DFT results

rev-vdW-DF2 gives the adsorbed Ta(NH3)I species on the N-terminated (10-11) facet of ε-phase TaN a shortest bond from adsorbate Ta to surface N of 2.04 Å, a shortest bond from adsorbate Ta to surface Ta of 2.83 Å, a shortest bond from adsorbate I to surface Ta of 3.16 Å, a Ta-I bond length within the adsorbate of 2.77 Å, a Ta-N bond length within the adsorbate of 2.31 Å and a N-H bond length within the adsorbate of 1.03 Å.